First-principles data

Q: What does r²SCAN + harmonic transition-state theory give for a Si dangling bond (backed by one Ge, one O and one Si) near the interface of HfO2/SiO2 on Si0.75Ge0.25(001) strained to Si (0.6 Å into the Si0.75Ge0.25 from interface 1, the upper (001) face of Si0.75Ge0.25 against SiO2, total charge 0, reaction: Si• + H2O → Si-OH + H) (remark: one path at one site in one model; the released atom ends up bonded, not free; an end point may not be fully relaxed; the path dips below its start; only H's modes are counted; no tunnelling; not checked against measurements)?
A: The forward-rate isotope ratio, H over D, at T = 125 °C is 6.5 and the forward-rate isotope ratio, H over D, at T = 400 °C is 3.1.

Task: estimate the r²SCAN+rVV10 + harmonic transition-state theory result for an O vacancy near the interface of a-SiO₂ on ML MoS₂ (4.5 Å into the amorphous SiO2 from interface 1, total charge 0, reaction: Si-Si + H2 → Si-H + H-Si) (remark: one path at one site in one model; may include a change elsewhere in the stack; only H's modes are counted; no tunnelling; not checked against measurements).
Answer: forward-rate isotope ratio, H over D, at T = 125 °C 1.7, forward-rate isotope ratio, H over D, at T = 400 °C 1.9, kr,H/kr,D at 125 °C 2.9 and kr,H/kr,D at 400 °C 2.0